Simulation summary

Crystal & Space group & System & Functional & Result \\
\hline
(100) NbSiAs surface & P4/nmm & a half layer of NbSiAs termination above NbSiAs & r²SCAN & outward displacement of the outermost Si atoms relative to the slab centre -0.05 angstrom; outward displacement of the outermost Nb atoms relative to the slab centre -0.20 angstrom; outward displacement of the outermost As atoms relative to the slab centre -0.11 angstrom \\
(001) LaCF surface & C2/m & F termination above La & r²SCAN & outward displacement of the outermost F atoms relative to the slab centre -0.02 angstrom \\
(001) Cs$_4$Zn$_3$F$_{10}$ surface & Cmce & a half layer of F termination above Zn & r²SCAN & outward displacement of the outermost F atoms relative to the slab centre -0.28 angstrom \\
(100) α-ZnP$_2$O$_6$ surface & - & a half layer of Zn termination above O & r²SCAN & outward displacement of the outermost Zn atoms relative to the slab centre -0.72 angstrom \\
(010) SrMg$_2$Pt surface & Cmcm & Sr termination above 2 Mg & r²SCAN & outward displacement of the outermost Sr atoms relative to the slab centre -0.10 angstrom \\
Y2Ir5B4 & Fmmm & (111) surface, ending in half a plane of Ir over Y & r²SCAN & outward displacement of the outermost Ir atoms relative to the slab centre -0.17 angstrom \\
GeVO4 & Cmmm & (100) surface, ending in O over GeVO2 & r2SCAN+U & outward displacement of the outermost O atoms relative to the slab centre -0.04 angstrom \\
(112) Y$_2$NiIr$_4$Si$_3$ surface & P$\bar{4}$m2 & IrSi termination above Y$_2$NiIr$_2$Si & r²SCAN & outward displacement of the outermost Ir atoms relative to the slab centre -0.23 angstrom; outward displacement of the outermost Si atoms relative to the slab centre -0.09 angstrom \\
(0001) SrCu$_4$As$_2$ surface & R$\bar{3}$m & a half layer of Sr termination above As & r²SCAN & outward displacement of the outermost Sr atoms relative to the slab centre -0.25 angstrom \\
(10$\bar{1}$) Ca$_5$VO$_6$ surface & C2/m & Ca$_5$VO$_6$ termination above Ca$_5$VO$_6$ & r2SCAN+U & outward displacement of the outermost O atoms relative to the slab centre -0.05 angstrom; outward displacement of the outermost Ca atoms relative to the slab centre 0.00 angstrom; outward displacement of the outermost V atoms relative to the slab centre -0.19 angstrom \\
(001) KSmF$_4$ surface & Pnma & K termination above F & r²SCAN & outward displacement of the outermost K atoms relative to the slab centre -0.15 angstrom \\
(100) Ba$_2$Ni$_5$Ge$_4$ surface & C2/m & Ba termination above Ni & r²SCAN & outward displacement of the outermost Ba atoms relative to the slab centre -0.06 angstrom \\
(11$\bar{2}$0) Ti$_2$W$_5$ surface & R$\bar{3}$m & Ti$_2$W$_5$ termination above Ti$_2$W$_5$ & r²SCAN & outward displacement of the outermost Ti atoms relative to the slab centre 0.03 angstrom \\
Y6MoO12 & R-3 & (0001) surface, ending in 3 O over 3 O and 3 Y & r²SCAN & outward displacement of the outermost O atoms relative to the slab centre -0.10 angstrom \\
(111) Ba$_4$InNbO$_8$ surface & Cmmm & O termination above 2 Ba & r²SCAN & outward displacement of the outermost O atoms relative to the slab centre -0.06 angstrom \\
Ba3MoN3 & P63/m & (0001) surface, ending in Ba3MoN3 over Ba3MoN3 & r2SCAN+rVV10 & outward displacement of the outermost Ba atoms relative to the slab centre -0.03 angstrom; outward displacement of the outermost Mo atoms relative to the slab centre -0.03 angstrom; outward displacement of the outermost N atoms relative to the slab centre -0.14 angstrom \\